Calculated properties

HSE06 gives the Ti(Zr)-Hf(Zr) associate in baddeleyite (ZrO₂) (charge -2, spin 1, about C1 symmetry, nucleus: Zr with 7 O at 1.98 to 2.32 Å, 3.93 Å from the atom with the most spin) a net spin within the atom's Voronoi cell of 0.018 electrons, a site-projected net spin of s character (PAW sphere) of 0.002 electrons and a d-projected spin magnetization within the atom's PAW sphere of 0.014 electrons.

r2SCAN on HSE06 geometries predicts that the Liᵢ-C(O) associate in monoclinic HfO₂ (charge 0, spin 1/2, on the O site with 4 Hf at a mean 2.20 Å, about C1 symmetry, nucleus: O with 3 Hf at 2.04 to 2.15 Å, 2.9 Å from the atom with the most spin) has a net spin within the atom's Voronoi cell of 0.032 electrons.

HSE06 gives Au on Si's site next to interstitial Cr in diamond cubic Si (Fd-3m) (charge 0, spin 3/2, about C3v symmetry, nucleus: Si with 4 Si at 2.32 to 2.35 Å, 4.83 Å from the atom with the most spin, mean of 3 alike) (remark: may be spin-contaminated; sensitive to the k-mesh) a net spin within the atom's Voronoi cell of 0.000 electrons, a site-projected net spin of s character (PAW sphere) of 0.002 electrons, an integrated p spin density inside the atomic PAW sphere of -0.005 electrons and a d-projected spin magnetization within the atom's PAW sphere of 0.001 electrons.

r2SCAN on HSE06 geometries predicts that C on Si's site next to F on C's site in 4H-SiC (P63mc) (4H polytype, charge +2, spin 1/2, on the hexagonal site of Si and the quasi-cubic site of C, about Cs symmetry, nucleus: Si with 4 C at 1.89 to 1.97 Å, 3.16 Å from the atom with the most spin) has a net spin within the atom's Voronoi cell of 0.037 electrons.

DD-PBE0 on HSE06 geometries gives a Ti(Ga) center in zinc blende GaP (F4̄3m, no. 216) (charge 0, spin 1/2, about D2 symmetry, nucleus: Ga with 4 P at 2.35 to 2.36 Å, 3.89 Å from the atom with the most spin, mean of 4 alike) a net spin within the atom's Voronoi cell of 0.010 electrons.

HSE06 gives the F(O)-Al(Si) associate in HfSiO₄ (I4₁/amd, no. 141) (charge +1, spin 1/2, about C1 symmetry, nucleus: Hf with 8 O at 2.05 to 2.29 Å, 2.2 Å from the atom with the most spin) a net spin within the atom's Voronoi cell of -0.010 electrons, an integrated p spin density inside the atomic PAW sphere of -0.001 electrons and a d-projected spin magnetization within the atom's PAW sphere of -0.010 electrons.

r2SCAN on HSE06 geometries predicts that a Rh(C) center in C (Fd3̄m, no. 227) (charge 0, spin 1/2, about C3v symmetry, nucleus: C with 3 C at 1.48 to 1.52 Å and 1 Rh at 1.83 Å, 3.09 Å from the atom with the most spin, mean of 3 alike) has a net spin within the atom's Voronoi cell of 0.029 electrons.

DD-PBE0 on HSE06 geometries gives the Si(Al)-Si(Al) associate in α-Al₂O₃ (charge +1, spin 1/2, about C1 symmetry, nucleus: Si with 6 O at 1.70 to 1.89 Å, part of the defect, 3.77 Å from the atom with the most spin) (remark: this charge is never the stable one) a net spin within the atom's Voronoi cell of 0.006 electrons.

r2SCAN on HSE06 geometries gives an Ag(Si) center in zinc blende SiGe (an ordered alloy, charge -2, spin 1/2, about C1 symmetry, nucleus: Si with 4 Ge at 2.40 to 2.41 Å, 6.01 Å from the atom with the most spin) a net spin within the atom's Voronoi cell of 0.038 electrons.

PBEsol on HSE06 geometries gives the V(O)-Zr(La) associate in hexagonal La₂O₃ (charge 0, spin 1/2, on the O site with 4 La at a mean 2.39 Å, about Cs symmetry, nucleus: La with 7 O at 2.37 to 2.88 Å, 3.62 Å from the atom with the most spin, mean of 2 alike) (remark: this charge is never the stable one) a net spin within the atom's Voronoi cell of 0.046 electrons.

r2SCAN on HSE06 geometries predicts that the Mn(Ga)-F(N) associate in hexagonal GaN (charge +1, spin 5/2, about Cs symmetry, nucleus: Ga with 4 N at 1.90 to 1.97 Å, 3.2 Å from the atom with the most spin, mean of 2 alike) has a net spin within the atom's Voronoi cell of 0.012 electrons.

DD-PBE0 on HSE06 geometries gives the Y(Zr)-Ta(Hf) associate in ZrHfO₄ (Pc, no. 7) (polar orthorhombic phase, Hf and Zr in alternate (001) planes, charge +1, spin 1/2, about C1 symmetry, nucleus: Ta with 7 O at 1.92 to 2.26 Å, part of the defect, 4.84 Å from the atom with the most spin) (remark: a lower, rearranged state exists) a net spin within the atom's Voronoi cell of 0.000 electrons.

PBEsol on HSE06 geometries gives the V(O)-Si(Ge) associate in rutile GeO₂ (P4₂/mnm, no. 136) (charge +1, spin 1/2, about C2v symmetry, nucleus: Si with 5 O at 1.67 to 1.76 Å, part of the defect, 3.76 Å from the atom with the most spin) (remark: this charge is never the stable one) a net spin within the atom's Voronoi cell of 0.028 electrons.

DD-PBE0 on HSE06 geometries predicts that the O(P)-N(P) associate in zinc blende InP (F4̄3m, no. 216) (charge 0, spin 1/2, about Cs symmetry, nucleus: P with 4 In at 2.56 Å, 6.55 Å from the atom with the most spin, mean of 2 alike) has a net spin within the atom's Voronoi cell of 0.013 electrons.

PBEsol on HSE06 geometries gives Hf on Si's site next to P on Si's site in beta-Si3N4 (P63/m) (charge 0, spin 1/2, about C1 symmetry, nucleus: Si with 4 N at 1.68 to 1.76 Å, 2.93 Å from the atom with the most spin) (remark: this charge is never the stable one) a net spin within the atom's Voronoi cell of 0.070 electrons.

HSE06 gives an Y(Ti) center in rutile TiO₂ (P4₂/mnm, no. 136) (charge 0, spin 1/2, about C1 symmetry, nucleus: Y with 6 O at 2.15 to 2.20 Å, part of the defect, 3.52 Å from the atom with the most spin) a net spin within the atom's Voronoi cell of 0.000 electrons.